{"compound": "W3SiGe5", "space_group": "C2", "system": "+3.6% shear, axes [001] and [010]", "method": "PET-MAD-S 1.6 (machine-learned potential)", "remark": "without LO-TO splitting", "highest optical phonon frequency at Γ [cm^-1]": 355}
{"compound": "NaLiAu2F8", "space_group": "C2/m", "method": "optB88-vdW", "remark": "doubtful: it includes the strain energy of another functional's geometry", "ΔE_f [eV per atom]": -1.9}